Calculated properties

Compound	Space group	System	Method	Result
Ti2ZrS3Se3	#156	at a pressure of 2 GPa	optB88-vdW	density of states within about 0.2 eV of the Fermi energy 0.212 states/eV per atom
Cs4Sn3PbSb4	#156	-	PET-MAD-S 1.6 (machine-learned potential)	ΔE_f -0.5 eV/atom
aluminum niobate (AlNbO4)	#65	-	r2SCAN	reciprocal of the direction-averaged inverse hole effective mass 1.645 m₀; energy per atom referenced to the I-4m2 structure -19.58 meV atom⁻¹
Ba2CdF6	#164	-	DD-RSH-CAM	calculated minimum vertical band gap 10.75 eV